formula  symmetry  case  theory  remark  result  measured
C14H16Cl2N2O6  P-1, triclinic  under 0.5 GPa  r²SCAN+D3(BJ)  -  calculated direct band gap 1.641 eV  -
A-type yttrium sesquioxide  P-3m1, trigonal  -  HSE06 hybrid DFT  -  calculated direct band gap 6.083 eV; reciprocal of the direction-averaged inverse hole effective mass 0.895 m₀  Y2O3 (cubic, Ia-3): band gap 5.6 eV
intermetallic Ti2RuNiBi2  I-42d, tetragonal  -  HSE06 hybrid DFT  -  calculated direct band gap 0.867 eV  -
Ge2H12B2N2  P21/c, monoclinic  -  DFT-LDA  -  calculated direct band gap 3.843 eV  -
K2NiF4-type dibarium stannate  -  -  HSE06 hybrid DFT  -  calculated direct band gap 4.794 eV; median energy of optical transitions 10.54 eV  -
Pb3P2Se6  P-3, trigonal  uniaxial [1-100] strain of +2%  r2SCAN meta-GGA  -  calculated direct band gap 1.503 eV  -
C6H8Cl2N2Pd  P2/c  +2% biaxial strain in the (010) plane, other dimensions held  B3LYP  -  calculated direct band gap 3.444 eV  -
MgCdZnPbS4  I-4, tetragonal  lattice fixed to that of MgCdZnHgS4  r2SCAN meta-GGA  -  calculated direct band gap 2.522 eV  -
Y2NbVO8 (yttrium niobium vanadium oxide)  I-4m2, tetragonal  +1% (110) biaxial strain, out-of-plane dimension fixed  HSE06 hybrid DFT  -  calculated direct band gap 4.989 eV; strain energy per atom 2.371 meV/atom; mean in-plane stress σ∥ (positive = tensile) 3.041 GPa  -
In3Al2P3Sb2  Imm2  -1% uniaxial strain along [100]  evGW0@r²SCAN  -  calculated direct band gap 1.230 eV  -
CdZrF6 (cadmium hexafluorozirconate)  P-31c, trigonal  -  HSE06 hybrid DFT  -  calculated direct band gap 8.136 eV  -
Cu2HgSiSeS2Te  Cm, monoclinic  uniaxial [001] strain of +3%  r2SCAN meta-GGA  -  calculated direct band gap 0.580 eV  -
NaMg2AlSe4 (sodium magnesium aluminum selenide)  I-42m, tetragonal  -  DD-PBE0  -  calculated direct band gap 3.905 eV  -
Mg2Al2Se5 (magnesium aluminum selenide)  P-3m1, trigonal  under 2 GPa  GLLB-SC  doubtful: the result may have an error that comes from the set-up or the analysis  calculated direct band gap 3.085 eV  -
Zr3PtS8  P-3m1  -  SCAN0  -  calculated direct band gap 2.981 eV  -
LiSbF6 (lithium antimony hexafluoride)  Fm-3m, cubic  -  SCAN  -  calculated direct band gap 6.035 eV  -
ScPb2TaO6  P21/c  at 6 GPa  HSE06 hybrid DFT  -  calculated direct band gap 3.696 eV; ΔH relative to Fm-3m -21.53 meV/atom  -
PdF2-type nickelous fluoride  Pa-3, cubic  UUDD spin arrangement  GW (G0W0 from r²SCAN)  -  calculated direct band gap 6.540 eV  NiF2 (P42/mnm): band gap 9.0 eV
PtS2 (platinum disulphide)  R-3m, rhombohedral  under 8 GPa  evGW0@PBEsol  -  calculated direct band gap 1.620 eV  -
YCu2BiO2Se2  Cmm2  at 15 GPa  HSE06 hybrid DFT  -  calculated direct band gap 2.623 eV  -
HgInTeI  P3m1  +1.6% biaxial strain in the (0001) plane  optB88-vdW  -  calculated direct band gap 0.522 eV  -
InVO4 (indium orthovanadate)  Cmcm, orthorhombic  -  DD-r²SCANH  -  calculated direct band gap 6.063 eV  -
HfSiO4 (hafnium(IV) silicate)  F-43m, cubic  uniaxial [110] strain of -1.2%  evGW0@r²SCAN  -  calculated direct band gap 7.414 eV  -
C4H4GaI3N2  P-1  at 2 GPa  HSE06+D3(BJ)  -  calculated direct band gap 3.216 eV  -